DFT results

Task: estimate the HSE06 hybrid DFT result for an O vacancy in a stack of orthorhombic Hf0.5Zr0.5O2 between W(001) electrodes (9.0 Å from the electrode's outer plane at interface 2, in the orthorhombic Hf0.5Zr0.5O2, at a site bonded to 1 Hf + 2 Zr, 7.5×10¹³ per cm²) (remark: one site in one model; another charge is nearly as low).
Answer: charge state adopted at the electrode's Fermi energy 1 e, number of electrons donated to the metal gate by the defect, Bader partitioning 0.24 and separation of the closest Hf–Zr pair of neighbours across the vacancy 3.64 angstrom

Task: estimate the HSE06//r²SCAN+rVV10 result for the reaction OH(surface) + HF(g) → F(surface) + H2O(g) on Si0.5Ge0.5(100), with OH on each dimer's Si and H on its Ge, on alternate sides of the row, after replacing 0.8 OH per nm² by F (1.23 nm² cell) (remark: r2SCAN+rVV10 missed its lab check on metals; one random arrangement of the alloy).
Answer: cumulative average reaction energy up to this coverage, starting from zero -0.41 eV

Q: What does ωB97M-V/SMD//B3LYP-D4 with 12 explicit outer waters give for C2H6NO2⁺ in aqueous solution (singlet, protonated at O on N, amide N and carbonyl O; ligand, in any protonation state: acetohydroxamate)?
A: The ⟨Σq_IAO⟩ of the outer waters is 0.33 e.

Q: What does optB88-vdW//rev-vdW-DF2 give for the reaction Ti(Cp)* + H* → Ti* + CpH* on N/Ti-terminated TiN(100) (remark: the same calculation in rev-vdW-DF2 missed its lab check; a lower minimum lies just before the saddle)?
A: The energy barrier measured from the isolated adsorbed reactants is 2.12 eV.

Q: What does HSE06 on r²SCAN+rVV10 geometries give for a proton bound to oxygen at the 180-degree domain wall on (010) in polar orthorhombic (Pca21) HfO2 (with the tetragonal pattern reversed and the polar layers in register, which is locally Pbca, charge +1, defect at (0.25, 0.25, 0.25) of the non-polar parent's cell, 4-fold O site, one defect per 53 Å² of wall, wall moving with oxygen staying in its cation tetrahedron) (remark: not checked against measurements)?
A: The energy barrier for moving the defect-free domain wall over the same wall area is 1.934 eV.

Task: estimate the HSE06//r²SCAN+rVV10 result for (0001)-oriented fluorinated wurtzite ZnO with 5.6 × 10¹⁴ bridging F/cm², after replacement of 1.8 × 10¹⁴ O/cm² with 2 F per O atom (1.08 nm² cell) (remark: a rebuilt layer, which a real surface needn't reach; the polar slab has an unscreened field).
Answer: HOMO level of the slab's upper half relative to vacuum -8.04 eV and conduction band minimum of the slab's upper half relative to vacuum -5.07 eV

Task: estimate the PBEsol on r²SCAN+rVV10 geometries result for a free-standing (001) film of 6 cation layers cut from polar orthorhombic (Pca21) ZrO2 (polar axis c, with 1 NH3 taken up on each face per 27 Å² cell, faces named by its polarization as cut) (remark: not checked against measurements; the film left that phase as it relaxed, and what it became depends on the search; rough, as the bare film leaves this phase).
Answer: E_ads per NH3 on the clean slab (negative if exothermic) -1.452 eV

Q: What does r²SCAN+rVV10 give for the reaction Si-O + NH3 → Si-NH2 + H-O of one molecule with one Si-O bond in amorphous SiOCN with 11 at.% H (Si40O40N18C10H14 model) (at one 1.65 Å bond picked for a low transition state and for a low product, with the attacked Si bonded to 2 O and 2 N, and the leaving O to 2 Si at an angle of 134° to the bond, at the transition state) (remark: the glass is a bond-switching model)?
A: The Bader atomic charge Q of the attacked silicon centre is 3.13 e, the net atomic charge of the leaving O from Bader analysis is -1.55 e, the Bader charge q of the N from the incoming molecule is -1.52 e and the Bader charge of the transferred hydrogen is 0.57 e.

Q: What does transition-state theory on HSE06-D3(BJ)//r²SCAN+rVV10 give for the reaction O-H* + Ru(EtCp)(dmpd) → O-Ru(EtCp)* + Hdmpd (Ru(EtCp)(dmpd) = (2,4-dimethylpentadienyl)(ethylcyclopentadienyl)ruthenium) at a full inhibitor layer of bis(dimethylamino)dimethylsilane (bound by SiMe2(NMe2)2 + H* → SiC4H12N* + C2H7N; 2.1 per nm²) on amorphous SiO2 film surface with an areal OH density of 4.1/nm² (1.45 nm² cell, gas at 10 Pa) (remark: not checked against measurements; one patch of a glass that a learned potential made; the slab has a lower form; with estimated vibrations)?
A: The Arrhenius activation energy for reaction from the adsorbed state (250 °C) is 1.32 eV, the common logarithm of the forward reaction rate coefficient (per second, from the adsorbed state) at 250 °C is 0.7, the log10 of the back-reaction rate constant in s⁻¹ at 250 °C is 12.7, the k_B T² d ln k_des/dT for the gaseous product at 250 °C is 1.13 eV, the log10 k_des (k_des in s⁻¹) for the gaseous product at 250 °C is 8.8 and the log10 of the reactive sticking coefficient at 250 °C is -14.9.

Q: What does r²SCAN + Boltzmann transport with a constant mean free path give for ZrB12 (space group Fm-3m) (r2SCAN structure) (remark: this method missed its lab check)?
A: The Hall carrier density at 295 K from the absolute value of the average Hall coefficient is 2.72 ×10²² cm⁻³ and the carrier Hall mobility normalised to a mean free path of 1 nm at 295 K is 1.75 cm²/(V s).

Q: What does r²SCAN+rVV10 give for the Cu monomer on a monolayer of Ag strained pseudomorphically to Mo(110) (remark: the clean slab's structure differs between functionals; the added element's arrangement is assumed)?
A: The energy change on swapping places with a surface atom is -0.759 eV.

Q: What does r2SCAN meta-GGA give for Si_{Ni} in B2 NiAl (space group Pm-3m) (remark: not checked against measurements)?
A: The diagonal component of the isotropic elastic dipole tensor, P_11 = P_22 = P_33 (positive for lattice expansion) is 5.1 eV.

Q: What does rev-vdW-DF2 give for gaseous Ti2(C10H15N)2(NMe2)4 (C10H15N has SMILES [N-2]C12CC3CC(CC(C3)C1)C2) (from the crystal with space group P21/c, 2 formula units per primitive cell)?
A: The net dipole moment is 0.00 D, the average Ti–N bond length is 1.930 angstrom and the mean bridged Ti-Ti distance is 2.805 Å.

Q: What does r2SCAN meta-GGA give for an O atom (bonded to 3 In and 1 Zn; 3.00 Å from the defect) at an O vacancy holding one H (charge +1; as H on metal; the missing O was bonded to 3 In; nearest metals In at 2.0 Å, In at 2.0 Å, In at 2.2 Å, Ga at 3.5 Å and Zn at 3.7 Å) in amorphous multicomponent oxide with In, Ga and Zn cations in a mole ratio of 3:1:2 (remark: not checked against measurements; a learned potential made the glass; without the cell's charged background, about 0.2 eV higher per unit of positive charge; with the core hole its sign may differ)?
A: The initial-state O 1s binding energy relative to the average for oxygen in the defect-free film is 0.12 eV and the initial-state chemical shift of the O 1s XPS binding energy from the same atom's defect-free value is 0.20 eV.

Q: What does DFT-LDA give for a perovskite cell of 8 SrTiO3 units with 4 of its strontium atoms replaced by calcium (one quasi-random cell, (110) film clamped to the lattice of SrRuO3, space group Pm, pseudocubic axes a ≤ b) (remark: not checked against measurements; the perovskite cell's tilts and polarity may come from its cation order; functionals give different space groups; for one orientation of the dopants)?
A: The average bond angle at anions shared by neighboring octahedra is 160.0 deg and the maximum deviation of the cell angles from 90° is 1.0 deg.

Task: estimate the ωB97X-D3(BJ) result for an intermediate of the gas-phase oxidative addition Rh(MeCp) + Si2H6 → Rh(MeCp)(SiH3)2 (triplet, with both the old and the new bonds).
Answer: net spin population on the first reactant fragment 1.81

Task: estimate the r²SCAN ΔSCF on HSE06+D3(BJ) geometries result for a Hf atom (bonded to 8 O at 2.06 to 2.30 Å; 5.7 Å into the amorphous HfO2 from the interface) in a stack of amorphous HfO2 film on a monolayer of WS2 (remark: atoms' shifts narrowly missed their lab check; one small model of the interface; the frozen core made Hf's shifts 21% too large in test molecules).
Answer: ΔBE(Hf 4f) vs. the amorphous HfO2 interior mean 0.05 eV

Task: estimate the r²SCAN+rVV10 result for t-phase ZrO2 (P42/nmc) with 6.25% Sc (cation-site basis) and 1.56% compensating O vacancies (O-site basis) (clamped to the polar phase's (111) plane at +1% biaxial strain, in its own lowest orientation, one quasi-random Zr30Sc2O63 cell) (remark: not checked against measurements).
Answer: shortest lattice parameter of the pseudocubic cell 5.097 angstrom, second-longest pseudocubic lattice parameter 5.101 angstrom and largest pseudocubic lattice parameter 5.206 angstrom

Task: estimate the RPBE//rev-vdW-DF2 result for the elementary step CH3CH2CH2* → CH3CH2CH* + H* on the Ni-terminated (100) surface of δ-Ni2Si (axes b < a < c) (remark: not checked against measurements).
Answer: Δ_rE for separately adsorbed species 0.40 eV

Task: estimate the r2SCAN meta-GGA result for a Zn atom (bonded to 3 O; to 4 O without the defect; 2.65 Å from the defect) at an O vacancy (charge +2; the missing O was bonded to 1 Ga and 3 Zn; nearest metals Ga at 2.5 Å, Zn at 2.6 Å, Zn at 2.7 Å, Zn at 2.8 Å and Ga at 3.6 Å) in amorphous Ga-Zn oxide (Ga:Zn = 1:1) (remark: not checked against measurements; a learned potential made the glass; includes a lasting rearrangement of the glass; without the cell's charged background, about 0.2 eV higher per unit of positive charge; with the core hole its sign may differ).
Answer: initial-state Zn 1s binding energy relative to the average for zinc in the defect-free film 0.79 eV and initial-state chemical shift of the Zn 1s XPS binding energy from the same atom's defect-free value 0.76 eV

Q: What does r²SCAN+rVV10 give for initially bare Cu(110), after adsorbing 5.6 I per nm² (0.72 nm² cell) (remark: from a provisional projection)?
A: The mean I-Cu ICOHP for added I bonded to 5 Cu is -0.70 eV and the ICOBI_avg (I–Cu) for added I with 5 I–Cu bonds is 0.12.

Task: estimate the r2SCAN meta-GGA result for an In atom (bonded to 6 O; 2.89 Å from the defect) at interstitial H (charge +1; as a hydroxyl; nearest metals Ga at 2.4 Å, Zn at 2.5 Å, Zn at 2.6 Å, In at 2.9 Å and Zn at 2.9 Å) in melt-quenched amorphous InGaZnO4 (quench rate 270 K/ps) (remark: not checked against measurements; a learned potential made the glass; includes a lasting rearrangement of the glass; without the cell's charged background, about 0.2 eV higher per unit of positive charge; with the core hole its sign may differ).
Answer: initial-state In 1s binding energy relative to the average for indium in the defect-free film 0.47 eV and initial-state chemical shift of the In 1s XPS binding energy from the same atom's defect-free value 0.20 eV

Q: What does ωB97M-V without VV10//ωB97X-D3(BJ) give for gaseous Ti(MeCp)Cl3 (name: trichloro(methylcyclopentadienyl)titanium)?
A: The magnitude of the dipole moment is 4.90 D.

Task: estimate the transition-state theory with Eckart tunneling on PBE0-D3(BJ)//ωB97X-D3(BJ) result for the gas-phase reaction HfI4 + SiH(NH2)3 → HfHI3 + SiI(NH2)3 (second reactant: a molecular model of a hydride on nitride; surface modeled: silicon nitride) (remark: not checked against measurements; in ωB97M-V at 300 °C it's limited by the products' separation, so only an upper bound; another of the model's groups binds in the highest saddle, which may lie too low; overstated, as the saddle lies below the reactants).
Answer: log10(k_∞/cm³ molecule⁻¹ s⁻¹) at 100 °C -21.6, log10(k_∞/cm³ molecule⁻¹ s⁻¹) at 200 °C -18.7, log10(k_∞/cm³ molecule⁻¹ s⁻¹) at 300 °C -16.8 and log10(k_∞/cm³ molecule⁻¹ s⁻¹) at 400 °C -15.8